Formula  Symmetry  Case  experiment  Theory  Result
aluminum arsenide  -  temperature: 300  thermal conductivity 0.8 W/(cm K) (zincblende)  r2SCAN+rVV10  κ<sub>L</sub> along the highest-κ direction at room temperature (r2SCAN, BTE) 100.45 W/m-K; direction-averaged phonon thermal conductivity of the isotopically pure crystal at room temperature from the Boltzmann transport equation with r2SCAN 100.45 W/m-K; τ<sub>4ph</sub>⁻¹/τ<sub>tot</sub>⁻¹ for heat-carrying modes (r2SCAN-BTE, T = 300 K) 17.0 %; Λ at κ<sub>cum</sub>/κ<sub>L</sub> = 0.5 (r2SCAN phonon BTE, 300 K) 386.3 nm; lattice thermal conductivity κ<sub>a</sub> at room temperature from r2SCAN BTE calculations 100.45 W/m-K; phonon thermal conductivity along b at room temperature from r²SCAN Boltzmann transport calculations 100.45 W/m-K
AlGe<sub>2</sub>Si<sub>2</sub>As  P3m1  temperature: 300  -  r2SCAN+rVV10  κ<sub>L</sub> along the highest-κ direction at room temperature (r2SCAN, BTE) 97.37 W/m-K; direction-averaged phonon thermal conductivity of the isotopically pure crystal at room temperature from the Boltzmann transport equation with r2SCAN 113.35 W/m-K; τ<sub>4ph</sub>⁻¹/τ<sub>tot</sub>⁻¹ for heat-carrying modes (r2SCAN-BTE, T = 300 K) 13.2 %; Λ at κ<sub>cum</sub>/κ<sub>L</sub> = 0.5 (r2SCAN phonon BTE, 300 K) 558.6 nm; lattice thermal conductivity κ<sub>a</sub> at room temperature from r2SCAN BTE calculations 97.37 W/m-K; phonon thermal conductivity along b at room temperature from r²SCAN Boltzmann transport calculations 97.37 W/m-K
ordered Cd<sub>0.5</sub>Zn<sub>0.5</sub>Sb<sub>2</sub>  P4<sub>1</sub>  temperature: 300  -  r2SCAN meta-GGA  κ<sub>L</sub> along the highest-κ direction at room temperature (r2SCAN, BTE) 4.34 W/m-K; direction-averaged phonon thermal conductivity of the isotopically pure crystal at room temperature from the Boltzmann transport equation with r2SCAN 4.10 W/m-K; τ<sub>4ph</sub>⁻¹/τ<sub>tot</sub>⁻¹ for heat-carrying modes (r2SCAN-BTE, T = 300 K) 9.9 %; Λ at κ<sub>cum</sub>/κ<sub>L</sub> = 0.5 (r2SCAN phonon BTE, 300 K) 227.2 nm; lattice thermal conductivity κ<sub>a</sub> at room temperature from r2SCAN BTE calculations 4.34 W/m-K; phonon thermal conductivity along b at room temperature from r²SCAN Boltzmann transport calculations 4.34 W/m-K
ZrSnTe<sub>3</sub>  Pnma  -  -  r2SCAN+rVV10  κ<sub>L</sub> along the highest-κ direction at room temperature (r2SCAN, BTE) 2.21 W/m-K